Relaxed structures from a DFT study of these cases:
- (1,3-cyclohexadiene)(p-cymene)ruthenium adsorbed on a full inhibitor layer of butanethiol (bound by BuSH → C4H9S* + ½ H2; 5.6 per nm²) on bare TiN(100)
- the reaction [C4H9S]* + Ru(cymene)(chd) → [C4H9S]Ru(cymene)* + chd (Ru(cymene)(chd) = (1,3-cyclohexadiene)(p-cymene)ruthenium) at a full inhibitor layer of butanethiol (bound by BuSH → C4H9S* + ½ H2; 5.6 per nm²) on bare TiN(100)
- the reaction Ru(cymene)(chd) → Ru(chd)* + cymene* (Ru(cymene)(chd) = (1,3-cyclohexadiene)(p-cymene)ruthenium) at a full inhibitor layer of butanethiol (bound by BuSH → C4H9S* + ½ H2; 5.6 per nm²) on bare TiN(100)
- the reaction Ru(cymene)(chd) → Ru(cymene)* + chd* (Ru(cymene)(chd) = (1,3-cyclohexadiene)(p-cymene)ruthenium) at a full inhibitor layer of butanethiol (bound by BuSH → C4H9S* + ½ H2; 5.6 per nm²) on bare TiN(100)
- (1,3-cyclohexadiene)(p-cymene)ruthenium adsorbed on a full inhibitor layer of butanethiol (bound by BuSH → C4H9S* + ½ H2; 5.6 per nm²), less one molecule per cell, on bare TiN(100)
- the reaction [C4H9S]* + Ru(cymene)(chd) → [C4H9S]Ru(cymene)* + chd (Ru(cymene)(chd) = (1,3-cyclohexadiene)(p-cymene)ruthenium) at a full inhibitor layer of butanethiol (bound by BuSH → C4H9S* + ½ H2; 5.6 per nm²), less one molecule per cell, on bare TiN(100)
- the reaction Ru(cymene)(chd) → Ru(chd)* + cymene* (Ru(cymene)(chd) = (1,3-cyclohexadiene)(p-cymene)ruthenium) at a full inhibitor layer of butanethiol (bound by BuSH → C4H9S* + ½ H2; 5.6 per nm²), less one molecule per cell, on bare TiN(100)
- the reaction Ru(cymene)(chd) → Ru(cymene)* + chd* (Ru(cymene)(chd) = (1,3-cyclohexadiene)(p-cymene)ruthenium) at a full inhibitor layer of butanethiol (bound by BuSH → C4H9S* + ½ H2; 5.6 per nm²), less one molecule per cell, on bare TiN(100)

They can include metastable forms and reference structures, such as a clean host or a free molecule. Learned potentials proposed many of the starting structures, and made any amorphous part.

A slab (C56H112N80RuS10Ti80), relaxed in r2SCAN+rVV10 with the first 80 atoms held:
339
Lattice="13.3585 0 0 0 13.3585 0 0 0 32.5" pbc="T T F"
N 0 0 6
N 6.679 0 6
Ti 4.676 0.668 6
Ti 11.355 0.668 6
N 2.672 1.336 6
N 9.351 1.336 6
Ti 0.668 2.004 6
Ti 7.347 2.004 6
N 5.343 2.672 6
N 12.023 2.672 6
Ti 3.34 3.34 6
Ti 10.019 3.34 6
N 1.336 4.008 6
N 8.015 4.008 6
Ti 6.011 4.676 6
Ti 12.691 4.676 6
N 4.008 5.343 6
N 10.687 5.343 6
Ti 2.004 6.011 6
Ti 8.683 6.011 6
N 0 6.679 6
N 6.679 6.679 6
Ti 4.676 7.347 6
Ti 11.355 7.347 6
N 2.672 8.015 6
N 9.351 8.015 6
Ti 0.668 8.683 6
Ti 7.347 8.683 6
N 5.343 9.351 6
N 12.023 9.351 6
Ti 3.34 10.019 6
Ti 10.019 10.019 6
N 1.336 10.687 6
N 8.015 10.687 6
Ti 6.011 11.355 6
Ti 12.691 11.355 6
N 4.008 12.023 6
N 10.687 12.023 6
Ti 2.004 12.691 6
Ti 8.683 12.691 6
Ti 0 0 8.112
Ti 6.679 0 8.112
N 4.676 0.668 8.112
N 11.355 0.668 8.112
Ti 2.672 1.336 8.112
Ti 9.351 1.336 8.112
N 0.668 2.004 8.112
N 7.347 2.004 8.112
Ti 5.343 2.672 8.112
Ti 12.023 2.672 8.112
N 3.34 3.34 8.112
N 10.019 3.34 8.112
Ti 1.336 4.008 8.112
Ti 8.015 4.008 8.112
N 6.011 4.676 8.112
N 12.691 4.676 8.112
Ti 4.008 5.343 8.112
Ti 10.687 5.343 8.112
N 2.004 6.011 8.112
N 8.683 6.011 8.112
Ti 0 6.679 8.112
Ti 6.679 6.679 8.112
N 4.676 7.347 8.112
N 11.355 7.347 8.112
Ti 2.672 8.015 8.112
Ti 9.351 8.015 8.112
N 0.668 8.683 8.112
N 7.347 8.683 8.112
Ti 5.343 9.351 8.112
Ti 12.023 9.351 8.112
N 3.34 10.019 8.112
N 10.019 10.019 8.112
Ti 1.336 10.687 8.112
Ti 8.015 10.687 8.112
N 6.011 11.355 8.112
N 12.691 11.355 8.112
Ti 4.008 12.023 8.112
Ti 10.687 12.023 8.112
N 2.004 12.691 8.112
N 8.683 12.691 8.112
Ti 4.663 0.661 10.235
Ti 11.366 0.673 10.223
Ti 0.655 1.997 10.235
Ti 7.358 2.009 10.223
Ti 3.351 3.345 10.223
Ti 10.005 3.333 10.235
Ti 5.998 4.669 10.235
Ti 12.702 4.681 10.224
Ti 1.991 6.004 10.235
Ti 8.694 6.017 10.223
Ti 11.342 7.34 10.235
Ti 4.687 7.353 10.223
Ti 0.679 8.688 10.223
Ti 7.334 8.676 10.235
Ti 3.327 10.012 10.235
Ti 10.03 10.024 10.224
Ti 12.677 11.348 10.235
Ti 6.023 11.36 10.223
Ti 2.015 12.696 10.222
Ti 8.67 12.683 10.235
N 6.673 0.008 10.266
N 2.666 1.344 10.265
N 9.355 1.326 10.269
N 5.347 2.662 10.268
N 12.016 2.68 10.266
N 1.34 3.998 10.269
N 8.009 4.016 10.266
N 10.69 5.334 10.269
N 4.001 5.352 10.266
N 6.683 6.67 10.268
N 13.352 6.687 10.266
N 2.676 8.005 10.269
N 9.345 8.024 10.266
N 12.026 9.341 10.269
N 5.338 9.359 10.266
N 1.33 10.695 10.266
N 8.019 10.677 10.269
N 4.012 12.013 10.268
N 10.681 12.031 10.267
N 0.004 13.349 10.269
N 4.608 0.636 12.293
N 11.413 0.697 12.258
N 0.6 1.972 12.292
N 7.405 2.034 12.257
N 9.949 3.307 12.29
N 3.399 3.37 12.257
N 5.942 4.643 12.291
N 12.749 4.705 12.259
N 1.936 5.979 12.293
N 8.741 6.042 12.258
N 11.287 7.315 12.294
N 4.734 7.378 12.256
N 0.727 8.713 12.256
N 7.28 8.652 12.294
N 3.272 9.987 12.293
N 10.078 10.049 12.258
N 12.623 11.323 12.294
N 6.07 11.385 12.258
N 2.064 12.721 12.254
N 8.615 12.659 12.293
Ti 6.671 0.023 12.376
Ti 9.365 1.313 12.372
Ti 2.664 1.358 12.374
Ti 5.357 2.649 12.371
Ti 12.013 2.695 12.375
Ti 1.35 3.984 12.37
Ti 8.005 4.031 12.374
Ti 10.701 5.321 12.371
Ti 3.999 5.366 12.374
Ti 6.693 6.658 12.371
Ti 13.35 6.701 12.376
Ti 2.686 7.993 12.371
Ti 9.342 8.038 12.377
Ti 12.037 9.328 12.371
Ti 5.335 9.374 12.376
Ti 1.328 10.709 12.374
Ti 8.03 10.664 12.372
Ti 4.022 12 12.371
Ti 10.678 12.046 12.376
Ti 0.014 13.336 12.37
S 10.27 0.082 14.516
S 6.269 1.417 14.513
S 2.262 2.745 14.512
S 11.592 4.089 14.512
S 7.593 5.429 14.511
S 3.601 6.764 14.512
S 12.954 8.091 14.515
S 8.942 9.431 14.517
S 4.932 10.768 14.517
S 0.934 12.103 14.508
H 0.082 1.917 15.145
H 9.403 3.276 15.14
H 4.096 0.592 15.173
H 5.414 4.61 15.162
H 1.424 5.954 15.177
H 10.778 7.275 15.175
H 6.762 8.62 15.172
H 2.753 9.952 15.169
H 12.116 11.279 15.152
H 8.087 12.634 15.171
C 5.052 0.742 15.686
C 1.029 2.08 15.672
C 10.352 3.427 15.668
C 6.369 4.758 15.678
C 2.383 6.094 15.687
C 11.735 7.42 15.687
C 7.719 8.764 15.688
C 3.708 10.099 15.686
C 13.069 11.431 15.672
C 9.043 12.778 15.686
H 1.391 1.102 15.997
H 10.707 2.442 15.979
H 6.73 3.771 15.977
H 2.741 5.105 15.981
H 12.095 6.433 15.985
H 8.076 7.775 15.987
H 4.067 9.113 15.986
H 0.071 10.446 15.977
H 9.399 11.79 15.987
H 5.417 13.115 15.984
H 0.436 3.971 16.489
H 9.727 5.293 16.524
H 12.467 13.299 16.536
H 8.446 1.285 16.563
H 4.455 2.606 16.568
H 5.774 6.622 16.559
H 1.799 7.959 16.574
H 11.154 9.29 16.565
H 7.138 10.634 16.566
H 3.116 11.967 16.563
C 8.885 0.337 16.89
C 4.889 1.654 16.892
C 0.84 3.02 16.852
C 10.173 4.352 16.862
C 6.204 5.67 16.884
C 2.23 7.006 16.896
C 11.576 8.334 16.893
C 7.557 9.677 16.893
C 3.541 11.013 16.891
C 12.891 12.348 16.871
H 9.878 0.571 17.292
H 5.879 1.881 17.305
H 1.82 3.24 17.293
H 11.16 4.6 17.268
H 7.193 5.894 17.299
H 3.222 7.228 17.305
H 12.567 8.552 17.31
H 8.547 9.893 17.313
H 4.528 11.234 17.312
H 0.516 12.574 17.302
H 12.311 2.202 17.49
H 1.675 10.169 17.549
H 11.026 11.492 17.505
H 3.034 0.802 17.573
H 8.331 3.489 17.562
H 4.342 4.832 17.563
H 0.373 6.163 17.575
H 9.705 7.512 17.563
H 5.685 8.853 17.557
H 7.035 12.857 17.598
C 13.284 2.451 17.929
C 12.002 11.732 17.943
C 4.025 1.032 17.983
C 9.321 3.735 17.965
C 5.335 5.05 17.973
C 1.365 6.383 17.985
C 10.698 7.722 17.978
C 6.676 9.066 17.976
C 2.661 10.394 17.972
C 8.034 13.078 17.994
H 4.459 0.07 18.278
H 0.341 1.505 18.295
H 9.765 2.783 18.275
H 5.759 4.082 18.262
H 1.794 5.417 18.273
H 11.113 6.752 18.27
H 7.092 8.097 18.272
H 3.087 9.43 18.271
H 12.431 10.777 18.265
H 8.464 12.112 18.28
H 12.639 4.349 18.767
H 11.392 0.244 18.854
H 8.732 5.602 18.911
H 2.062 12.245 18.945
H 7.477 1.575 18.982
H 3.405 2.871 18.961
H 4.774 6.904 18.96
H 0.784 8.229 18.978
H 10.138 9.58 18.959
H 6.111 10.926 18.95
C 13.094 3.412 19.094
C 11.811 12.638 19.149
C 7.915 0.604 19.228
C 3.88 1.918 19.212
C 9.171 4.638 19.182
C 5.201 5.929 19.209
C 1.224 7.258 19.224
C 10.563 8.605 19.212
C 6.535 9.951 19.207
C 2.501 11.276 19.203
H 0.7 3.667 19.543
H 10.142 4.838 19.644
H 8.895 0.79 19.677
H 4.855 2.145 19.652
H 6.177 6.107 19.67
H 2.198 7.446 19.684
H 11.538 8.783 19.674
H 7.508 10.132 19.673
H 3.465 11.471 19.679
H 12.759 12.839 19.655
H 12.461 2.984 19.875
H 8.534 4.179 19.941
H 1.853 10.8 19.944
H 11.133 12.193 19.882
H 7.286 0.138 19.991
H 3.276 1.433 19.983
H 4.558 5.463 19.959
H 0.587 6.782 19.973
H 9.918 8.142 19.961
H 5.887 9.49 19.955
H 11.21 1.304 20.9
H 0.959 1.802 20.853
H 2.744 3.759 21.208
H 1.075 12.74 21.345
H 0.33 4.037 21.736
H 2.395 5.414 21.731
C 1.052 1.477 21.882
H 10.778 3.522 21.928
C 11.052 1.404 21.971
H 9.273 2.624 21.994
C 2.419 4.37 22.052
C 1.11 0.095 22.16
H 10.835 12.558 22.222
C 10.299 2.651 22.388
C 1.042 3.929 22.561
C 10.884 0.176 22.692
H 3.17 4.273 22.841
C 1.06 2.46 22.918
H 0.597 10.958 23.022
Ru 12.752 1.037 23.255
H 0.449 5.85 23.34
C 1.102 12.986 23.5
C 0.569 4.826 23.698
C 1.115 11.518 23.802
C 10.299 2.782 23.916
H 2.141 11.143 23.859
C 10.938 0.323 24.106
H 12.97 4.483 24.095
H 10.697 3.753 24.219
C 1.126 1.978 24.251
H 9.275 2.736 24.311
C 1.156 0.593 24.542
C 11.136 1.677 24.534
H 1.293 4.852 24.516
H 0.628 11.31 24.755
H 10.929 12.825 24.772
H 1.081 2.679 25.074
H 1.146 0.265 25.575
H 11.368 1.815 25.589

A slab (C56H112N80RuS10Ti80), relaxed in r2SCAN+rVV10 with the first 80 atoms held:
339
Lattice="13.3585 0 0 0 13.3585 0 0 0 32.5" pbc="T T F"
N 0 0 6
N 6.679 0 6
Ti 4.676 0.668 6
Ti 11.355 0.668 6
N 2.672 1.336 6
N 9.351 1.336 6
Ti 0.668 2.004 6
Ti 7.347 2.004 6
N 5.343 2.672 6
N 12.023 2.672 6
Ti 3.34 3.34 6
Ti 10.019 3.34 6
N 1.336 4.008 6
N 8.015 4.008 6
Ti 6.011 4.676 6
Ti 12.691 4.676 6
N 4.008 5.343 6
N 10.687 5.343 6
Ti 2.004 6.011 6
Ti 8.683 6.011 6
N 0 6.679 6
N 6.679 6.679 6
Ti 4.676 7.347 6
Ti 11.355 7.347 6
N 2.672 8.015 6
N 9.351 8.015 6
Ti 0.668 8.683 6
Ti 7.347 8.683 6
N 5.343 9.351 6
N 12.023 9.351 6
Ti 3.34 10.019 6
Ti 10.019 10.019 6
N 1.336 10.687 6
N 8.015 10.687 6
Ti 6.011 11.355 6
Ti 12.691 11.355 6
N 4.008 12.023 6
N 10.687 12.023 6
Ti 2.004 12.691 6
Ti 8.683 12.691 6
Ti 0 0 8.112
Ti 6.679 0 8.112
N 4.676 0.668 8.112
N 11.355 0.668 8.112
Ti 2.672 1.336 8.112
Ti 9.351 1.336 8.112
N 0.668 2.004 8.112
N 7.347 2.004 8.112
Ti 5.343 2.672 8.112
Ti 12.023 2.672 8.112
N 3.34 3.34 8.112
N 10.019 3.34 8.112
Ti 1.336 4.008 8.112
Ti 8.015 4.008 8.112
N 6.011 4.676 8.112
N 12.691 4.676 8.112
Ti 4.008 5.343 8.112
Ti 10.687 5.343 8.112
N 2.004 6.011 8.112
N 8.683 6.011 8.112
Ti 0 6.679 8.112
Ti 6.679 6.679 8.112
N 4.676 7.347 8.112
N 11.355 7.347 8.112
Ti 2.672 8.015 8.112
Ti 9.351 8.015 8.112
N 0.668 8.683 8.112
N 7.347 8.683 8.112
Ti 5.343 9.351 8.112
Ti 12.023 9.351 8.112
N 3.34 10.019 8.112
N 10.019 10.019 8.112
Ti 1.336 10.687 8.112
Ti 8.015 10.687 8.112
N 6.011 11.355 8.112
N 12.691 11.355 8.112
Ti 4.008 12.023 8.112
Ti 10.687 12.023 8.112
N 2.004 12.691 8.112
N 8.683 12.691 8.112
Ti 4.662 0.661 10.235
Ti 11.366 0.674 10.223
Ti 0.655 1.997 10.235
Ti 7.359 2.01 10.223
Ti 3.351 3.345 10.223
Ti 10.006 3.333 10.235
Ti 5.998 4.669 10.235
Ti 12.702 4.681 10.224
Ti 1.99 6.004 10.235
Ti 8.694 6.017 10.225
Ti 11.341 7.34 10.236
Ti 4.687 7.353 10.224
Ti 0.679 8.689 10.223
Ti 7.334 8.676 10.235
Ti 3.326 10.012 10.235
Ti 10.03 10.024 10.224
Ti 12.677 11.348 10.235
Ti 6.023 11.36 10.224
Ti 2.015 12.696 10.223
Ti 8.67 12.683 10.235
N 6.673 0.008 10.266
N 2.666 1.344 10.266
N 9.355 1.326 10.269
N 5.347 2.662 10.268
N 12.017 2.68 10.266
N 1.339 3.998 10.269
N 8.009 4.016 10.266
N 10.69 5.333 10.269
N 4.001 5.352 10.266
N 6.683 6.669 10.269
N 13.352 6.688 10.266
N 2.675 8.005 10.268
N 9.345 8.023 10.267
N 12.026 9.341 10.269
N 5.337 9.359 10.266
N 1.33 10.695 10.266
N 8.019 10.677 10.269
N 4.012 12.013 10.269
N 10.681 12.031 10.266
N 0.004 13.349 10.268
N 4.608 0.636 12.292
N 11.414 0.698 12.258
N 0.601 1.972 12.293
N 7.407 2.035 12.255
N 9.951 3.308 12.293
N 3.398 3.37 12.257
N 5.943 4.643 12.291
N 12.749 4.705 12.258
N 1.935 5.979 12.292
N 8.741 6.041 12.261
N 11.287 7.315 12.293
N 4.734 7.377 12.258
N 0.727 8.714 12.256
N 7.279 8.651 12.293
N 3.271 9.987 12.292
N 10.077 10.049 12.259
N 12.623 11.323 12.292
N 6.07 11.384 12.26
N 2.063 12.721 12.256
N 8.615 12.659 12.292
Ti 6.671 0.022 12.374
Ti 9.365 1.314 12.372
Ti 2.663 1.358 12.375
Ti 5.357 2.649 12.37
Ti 12.014 2.694 12.376
Ti 1.35 3.984 12.371
Ti 8.006 4.031 12.376
Ti 10.701 5.32 12.373
Ti 3.998 5.367 12.374
Ti 6.693 6.656 12.372
Ti 13.35 6.702 12.375
Ti 2.685 7.993 12.371
Ti 9.342 8.037 12.377
Ti 12.037 9.328 12.372
Ti 5.334 9.373 12.376
Ti 1.327 10.71 12.374
Ti 8.029 10.663 12.372
Ti 4.022 11.999 12.372
Ti 10.678 12.046 12.376
Ti 0.014 13.337 12.371
S 10.271 0.083 14.514
S 6.274 1.415 14.506
S 2.263 2.75 14.515
S 11.614 4.084 14.517
S 7.587 5.42 14.517
S 3.587 6.768 14.512
S 12.951 8.099 14.512
S 8.937 9.426 14.518
S 4.924 10.763 14.518
S 0.923 12.109 14.51
H 5.397 4.611 15.142
H 4.095 0.6 15.156
H 0.088 1.928 15.18
H 9.44 3.254 15.166
H 1.405 5.959 15.164
H 10.773 7.287 15.173
H 6.755 8.613 15.165
H 2.739 9.955 15.165
H 12.097 11.3 15.152
H 8.089 12.632 15.161
C 5.053 0.737 15.67
C 1.045 2.08 15.691
C 10.39 3.417 15.687
C 6.347 4.751 15.669
C 2.361 6.101 15.679
C 11.731 7.43 15.685
C 7.71 8.754 15.683
C 3.693 10.097 15.684
C 13.051 11.444 15.673
C 9.044 12.772 15.679
H 1.41 1.095 15.993
H 10.757 2.438 16.006
H 6.699 3.761 15.968
H 2.717 5.112 15.976
H 12.089 6.442 15.983
H 8.065 7.764 15.979
H 4.047 9.109 15.985
H 0.047 10.456 15.976
H 9.399 11.782 15.974
H 5.409 13.105 15.96
H 9.809 5.306 16.521
H 12.46 13.314 16.547
H 8.463 1.28 16.565
H 4.461 2.594 16.57
H 0.429 3.94 16.564
H 5.745 6.613 16.551
H 1.765 7.963 16.566
H 11.159 9.303 16.562
H 7.132 10.623 16.563
H 3.118 11.972 16.553
C 8.881 0.322 16.888
C 4.895 1.64 16.883
C 0.887 3.001 16.89
C 10.207 4.349 16.874
C 6.172 5.66 16.877
C 2.2 7.012 16.887
C 11.574 8.345 16.89
C 7.547 9.665 16.89
C 3.529 11.014 16.887
C 12.882 12.359 16.876
H 9.87 0.535 17.312
H 5.887 1.861 17.296
H 1.882 3.253 17.278
H 11.188 4.559 17.318
H 7.158 5.882 17.301
H 3.192 7.239 17.297
H 12.565 8.556 17.31
H 8.535 9.875 17.315
H 4.518 11.224 17.312
H 0.511 12.579 17.299
H 8.306 3.56 17.495
H 4.304 4.817 17.534
H 5.667 8.849 17.545
H 1.648 10.204 17.545
H 11.011 11.529 17.538
H 7.004 12.865 17.547
H 3.04 0.788 17.56
H 12.435 2.097 17.639
H 0.348 6.157 17.573
H 9.696 7.535 17.553
C 9.285 3.77 17.941
C 4.036 1.003 17.967
C 0.067 2.38 18.016
C 5.293 5.036 17.955
C 1.341 6.383 17.978
C 10.689 7.737 17.972
C 6.658 9.054 17.968
C 2.637 10.414 17.968
C 12.003 11.741 17.955
C 7.998 13.062 17.966
H 4.465 0.032 18.238
H 5.716 4.069 18.247
H 12.421 10.77 18.243
H 8.406 12.086 18.247
H 0.546 1.444 18.329
H 9.678 2.803 18.274
H 1.776 5.419 18.26
H 11.096 6.763 18.264
H 7.067 8.081 18.262
H 3.046 9.444 18.273
H 8.733 5.667 18.846
H 4.726 6.891 18.938
H 6.104 10.915 18.946
H 2.075 12.282 18.931
H 11.41 0.223 18.962
H 7.472 1.561 18.968
H 3.43 2.819 19
H 12.663 4.177 18.976
H 0.761 8.224 18.979
H 10.138 9.596 18.956
C 9.118 4.689 19.144
C 7.876 0.574 19.209
C 3.905 1.858 19.218
C 13.276 3.303 19.217
C 5.143 5.913 19.191
C 1.203 7.254 19.22
C 10.556 8.618 19.207
C 6.52 9.936 19.201
C 2.493 11.306 19.195
C 11.866 12.615 19.193
H 0.892 3.676 19.544
H 12.844 12.82 19.636
H 8.852 0.726 19.676
H 4.885 2.067 19.656
H 10.073 4.851 19.65
H 6.11 6.083 19.671
H 2.179 7.443 19.676
H 11.531 8.788 19.674
H 7.492 10.107 19.672
H 3.461 11.483 19.67
H 8.428 4.264 19.877
H 4.481 5.448 19.927
H 5.865 9.478 19.946
H 1.835 10.852 19.94
H 7.22 0.116 19.953
H 3.306 1.35 19.977
H 0.571 6.774 19.971
H 9.905 8.156 19.954
H 11.25 12.131 19.954
H 12.818 2.79 20.066
H 10.693 2.364 20.475
H 1.03 0.901 20.894
H 2.063 2.936 21.155
H 9.229 2.469 21.427
C 10.323 2.413 21.504
H 11.595 4.172 21.584
H 10.542 0.226 21.697
H 13.318 12.215 21.85
C 0.949 0.788 21.969
H 4.152 3.781 22.147
C 10.716 1.15 22.244
C 2.12 3.025 22.243
C 10.879 3.646 22.225
H 2.05 5.184 22.188
H 0.455 4.411 22.292
H 4.056 2.027 22.362
H 10.079 4.368 22.44
C 0.352 12.973 22.517
C 3.599 2.978 22.64
C 1.489 4.358 22.633
C 1.407 1.821 22.812
Ru 12.597 1.334 23.31
C 11.573 3.237 23.509
C 10.525 1.086 23.662
H 3.714 3.104 23.72
H 1.494 4.5 23.717
H 12.31 11.077 23.79
C 0.249 12.78 23.916
H 12.102 4.041 24.017
H 10.158 0.212 24.19
C 1.229 1.665 24.217
C 10.988 2.242 24.357
C 13.028 11.52 24.48
H 0.455 10.781 24.663
C 0.671 0.48 24.76
H 1.519 2.468 24.885
H 10.993 2.293 25.44
H 12.522 11.71 25.427
H 0.551 0.388 25.833
